First-principles data

metal-insulator-metal stack of amorphous HfO2 and amorphous SiO2 with TiN(001) electrodes (oxygen excess of 1.7 nm⁻²), Hf atom (bonded to 4 O at 1.95 to 2.06 Å and 1 Cl at 2.35 Å; bonded to the added Cl; 3.5 Å into the amorphous HfO2 from the electrode's outer plane) at Cl on O's site (2.4 Å into the amorphous HfO2 from the electrode's outer plane) in a stack by r2SCAN ΔSCF (remark: atoms' shifts narrowly missed their lab check; one small model of the interface; the stack has a lower, rebuilt form; includes a wider rearrangement of the stack; a final state screened by an electron from the metal, up to 1 eV under the poorly screened one; the oxide's binding energies are probably too high) → difference of the Hf 4f binding energy from that of gaseous HfF4 (the solid's counted from the Fermi level, and the gas's from the vacuum level) -8.48 eV
amorphous In-Ga-Zn-O (In:Ga:Zn = 1:2:1), O atom (neighbours Zn at 1.86 Å (which has 4 O), Zn at 1.93 Å (4 O), In at 2.08 Å (4 O); 2.63 Å from the defect) at an O vacancy holding one H (charge -1; as H on metal; the missing O was bonded to 1 In, 1 Ga and 1 Zn; nearest metals Ga at 1.6 Å, Zn at 1.7 Å, In at 2.5 Å, Zn at 3.2 Å and Ga at 3.2 Å) by DFT (r2SCAN) (remark: not checked against measurements; a learned potential made the glass; metals trap two of the electrons, and in HSE06 such forms are almost never as stable as charge +1; without the cell's charged background, about 0.2 eV higher per unit of positive charge; with the core hole its sign may differ) → initial-state O 1s binding-energy shift (relative to its element's mean in the defect-free film) -0.35 eV, initial-state O 1s binding-energy shift (relative to the same atom without the defect) -0.91 eV